crystal  symmetry  theory  sizes of spin moments (with spin-orbit coupling, Fe) [μB]  net spin moment (with spin-orbit coupling) [μB per formula unit]
KFeIO₆  P312  r2SCAN meta-GGA  1.67  2.00